HSE06 run on arsenic selenide (As2Se3) [C2/m], iodine substituting for selenium (ISe), Wyckoff letter i, multiplicity 4, bonded to 3 As, mean bond length 2.58 Å finished: distance from the I atom to its nearest neighbour, As (charge +1) = 2.84 Å, displacement of the I atom from the lattice site (charge +1) = 0.32 Å, distance from the I atom to its nearest neighbour, As (charge -1) = 2.87 Å, displacement of the I atom from the lattice site (charge -1) = 0.36 Å